First-principles data

formula; system; theory; remark; result
NH2/NH-terminated amorphous Si3N4 (4.3 NH2/nm², 4.3 NH/nm²); "reaction N-H* + HfCp(NMe2)3 → N-Hf(C5H5)(NMe2)2* + HNMe2 (HfCp(NMe2)3 = (cyclopentadienyl)tris(dimethylamido)hafnium) at a full inhibitor layer of trichloro(propyl)silane (bound by Si(nPr)Cl3 + H* → SiC3H7Cl2* + HCl; 2.6 per nm²), in-plane cell area 1.16 nm²"; optB88-vdW//r2SCAN+rVV10; "not checked against measurements; from a constrained structure, not a true saddle; its edge-sharing tetrahedra may be unusually reactive; one patch of a glass that a learned potential made; the slab has a lower form"; "ΔETS (vs. separated reactants) 2.50 eV; barrier height measured from the adsorbed state 3.58 eV; inhibitor-induced shift in transition-state energy (inhibited minus uninhibited surface, each at its best site) 3.11 eV"
bare Cu(111); "reaction [C5H7O2]* + Hf(NEtMe)4 → NEtMe* + [C5H7O2]Hf(NEtMe)3* (Hf(NEtMe)4 = tetrakis(ethylmethylamido)hafnium) at a full inhibitor layer of acetylacetone (enol) (bound by Hacac → C5H7O2* + ½ H2; 2.7 per nm²), less one molecule per cell,, 1.48 nm² cell"; r2SCAN+rVV10; "not checked against measurements; from a constrained structure, not a true saddle"; "ΔETS (vs. separated reactants) -1.04 eV; barrier height measured from the adsorbed state 0.13 eV"
amorphous Al2O3 with 7.2 OH per nm²; "reaction Mo(CO)6 → Mo(CO)5* + CO at a full inhibitor layer of CF3COOH (bound by CF3COOH + OH* → C2O2F3* + H2O; 3.6 per nm²), less one molecule per cell,, 1.11 nm² cell"; HSE06-D3(BJ)//r2SCAN+rVV10; "not checked against measurements; one patch of a glass that a learned potential made; the slab has a lower form"; "ΔETS (vs. separated reactants) 0.71 eV; barrier height measured from the adsorbed state 1.66 eV; adsorbed-product state energy with respect to the isolated reactants 0.41 eV; overall reaction energy, separated reactants to separated products 0.55 eV"
bare Ru(0001); "reaction [C4H8S]H* + RuO4 → [C4H8S]ORuO2(OH)* at a full inhibitor layer of butanethiol (bound by BuSH → C4H9S* + ½ H2; 5.7 per nm²), 1.57 nm² cell"; optB88-vdW//r2SCAN+rVV10; not checked against measurements; "ΔETS (vs. separated reactants) 0.10 eV; adsorbed-product state energy with respect to the isolated reactants -1.62 eV"
methylated amorphous SiO2 with 2.8 Si-CH3/nm² and 1.4 OH/nm² (model of SiOCH); "reaction [C4H12NSi]* + Ru(dmbd)(CO)3 → [C4H12NSi]Ru(dmbd)(CO)2* + CO (Ru(dmbd)(CO)3 = tricarbonyl(2,3-dimethylbutadiene)ruthenium) at a full inhibitor layer of bis(dimethylamino)dimethylsilane (bound by SiMe2(NMe2)2 + H* → SiC4H12N* + C2H7N; 0.7 per nm²), in-plane cell area 1.45 nm²"; ωB97M-V//r2SCAN+rVV10; "not checked against measurements; an unconfirmed saddle; one patch of a glass that a learned potential made; the slab may have a lower form"; "ΔETS (vs. separated reactants) 1.16 eV; barrier height measured from the adsorbed state 1.84 eV"
bare tungsten(110); "reaction Ta(NMe2)5 → Ta(NMe2)4* + NMe2* (Ta(NMe2)5 = pentakis(dimethylamido)tantalum) at a full inhibitor layer of bis(dimethylamino)dimethylsilane (bound by SiMe2(NMe2)2 → SiC4H12N* + C2H6N*; 1.3 per nm²), in-plane cell area 1.48 nm²"; optB88-vdW//r2SCAN+rVV10; "not checked against measurements; the inhibitors move aside, over an unknown barrier"; "ΔETS (vs. separated reactants) 2.40 eV; barrier height measured from the adsorbed state 3.31 eV; inhibitor-induced shift in transition-state energy (inhibited minus uninhibited surface, each at its best site) 4.35 eV"
model native oxide of Mo: a-MoO3, 4.1 OH nm⁻²; reaction O-H* + Ru(chd)(CO)3 → O-Ru(CO)3(chd·H)* (Ru(chd)(CO)3 = tricarbonyl(1,3-cyclohexadiene)ruthenium), in-plane cell area 1.46 nm²; HSE06-D3(BJ)//r2SCAN+rVV10; "r2SCAN+rVV10 missed its lab check on barriers; one patch of a glass that a learned potential made"; ΔETS (vs. separated reactants) -0.15 eV
clean TiN(100); "reaction RuO4 → RuO3* + O* at a full inhibitor layer of 1,3-dimethylimidazol-2-ylidene (bound by IMe → C5H7N2* + ½ H2; 3.4 per nm²), in-plane cell area 1.78 nm²"; rev-vdW-DF2//r2SCAN+rVV10; "not checked against measurements; from a constrained structure, not a true saddle; its electronic state is in doubt; other bonds change too"; "ΔETS (vs. separated reactants) -4.47 eV; inhibitor-induced shift in transition-state energy (inhibited minus uninhibited surface, each at its best site) 1.15 eV"
a-SiCN:H (39 at.% H, Si36N22C28H54); reaction Si-C + H2O → Si-OH + H-C of one molecule with one Si-C bond, one site chosen for a low-lying product: 1.89 Å bond, attacked Si with 1 H, 1 N and 2 C neighbors, leaving C with 1 H and 3 Si neighbors, angles to the bond 90°, 110° and 146°; rev-vdW-DF2 on r2SCAN+rVV10 geometries; "barely checked against measurements; the glass is a bond-switching model; probably about 0.2 eV too low, to judge by coupled cluster on molecules"; "saddle-point energy (isolated molecule + pristine glass taken as zero) 1.32 eV; E_act with respect to the molecule's most favorable state next to the bond 1.73 eV"
Cu2O(100) with bridging OH at an areal density of 5.6/nm², standing in for copper's native oxide; "reaction [C4H9O3P]H* + Hf(NMe2)4 → [C4H9O3P]Hf(NMe2)3* + HNMe2 (Hf(NMe2)4 = tetrakis(dimethylamido)hafnium) at a full inhibitor layer of butylphosphonic acid (bound by BuPO3H2 + OH* → PC4H10O3* + H2O; 5.6 per nm²), less one molecule per cell,, in-plane cell area 1.43 nm²"; r2SCAN+rVV10; "not checked against measurements; a higher saddle may lie on the way; a surface atom is drawn up, over an unknown barrier; includes a rearrangement of the surface; the reference layer relaxed to a lower form; the top may be a constrained point on the way into the layer"; ΔETS (vs. separated reactants) 1.80 eV
amorphous HfO2 surface bearing 6.7 OH groups per nm²; "reaction Ru(tmm)(CO)3 → Ru(tmm)(CO)2* + CO (Ru(tmm)(CO)3 = tricarbonyl(trimethylenemethane)ruthenium) at a full inhibitor layer of acetic acid (bound by AcOH + OH* → C2H3O2* + H2O; 6.7 per nm²), in-plane cell area 1.19 nm²"; ωB97M-V//r2SCAN+rVV10; "not checked against measurements; a structure isn't fully relaxed; a surface atom is drawn up, over an unknown barrier; from a constrained structure, not a true saddle; one patch of a glass that a learned potential made; other bonds change too"; "ΔETS (vs. separated reactants) 4.08 eV; barrier height measured from the adsorbed state 4.78 eV; inhibitor-induced shift in transition-state energy (inhibited minus uninhibited surface, each at its best site) 3.37 eV"
amorphous SiO2 containing one OH for every six silicon atoms (simulated as Si36O75H6); reaction Si-OH + HCl → Si-Cl + H2O of one molecule with one Si-OH bond, for cleavage of one typical Si–O bond of length 1.62 Å, Si center bound to 4 O, departing O bound to 1 H and 1 Si, Si–O–H angle 115°; PBE0-D3(BJ) on r2SCAN+rVV10 geometries; "barely checked against measurements; the glass is a bond-switching model; probably about 0.2 eV too low, to judge by coupled cluster on molecules; leaves out any barrier to the bond's final parting"; "saddle-point energy (isolated molecule + pristine glass taken as zero) 1.01 eV; E_act with respect to the molecule's most favorable state next to the bond 1.16 eV"
amorphous TiO2 with 4.1 OH per nm²; "reaction O-[C5H13O2Si]* + Hf(NMe2)4 → O-Hf(NMe2)3* + [C5H13O2Si]NMe2* (Hf(NMe2)4 = tetrakis(dimethylamido)hafnium) at a full inhibitor layer of trimethoxy(propyl)silane (bound by Si(nPr)(OMe)3 + H* → SiC5H13O2* + CH4O; 2.0 per nm²), less one molecule per cell,, 1.46 nm² cell"; HSE06-D3(BJ)//r2SCAN+rVV10; "not checked against measurements; an unconfirmed saddle; one patch of a glass that a learned potential made"; "ΔETS (vs. separated reactants) 0.44 eV; barrier height measured from the adsorbed state 1.53 eV"
bare molybdenum(110); "reaction Mo(CO)6 → Mo(CO)5* + CO* at a full inhibitor layer of acetylacetone (enol) (bound by Hacac → C5H7O2* + ½ H2; 3.3 per nm²), in-plane cell area 1.54 nm²"; rev-vdW-DF2//r2SCAN+rVV10; "not checked against measurements; from a constrained structure, not a true saddle"; "ΔETS (vs. separated reactants) 1.05 eV; barrier height measured from the adsorbed state 1.43 eV; inhibitor-induced shift in transition-state energy (inhibited minus uninhibited surface, each at its best site) 5.67 eV"
AlN(0001) with 75% of the surface Al atoms bearing NH2 and 25% bearing NH3; reaction N-H* + MoF6 → N-MoF5* + HF, in-plane cell area 1.00 nm²; r2SCAN+rVV10; "this method missed its lab check on barriers; a lower path may exist; a proton moves first, over the path's highest saddle; other bonds change too; the polar slab has an unscreened field"; transition-state energy (relative to the separated reactants, after a proton's move) -1.06 eV
hydrogenated amorphous carbon (a-C:H) with 36% H (modelled as C96H54); reaction C=C + H2O → C(OH)-CH of one molecule with one C=C bond, at one 1.35 Å bond picked for a low transition state, with the attacked C bonded to 3 C, and the double bond's other C to 3 C at angles of 109° and 115° to the bond; r2SCAN+rVV10; "barely checked against measurements; the glass is a bond-switching model; probably about 0.2 eV too low, to judge by coupled cluster on molecules"; "saddle-point energy (isolated molecule + pristine glass taken as zero) 1.64 eV; E_act with respect to the molecule's most favorable state next to the bond 1.87 eV"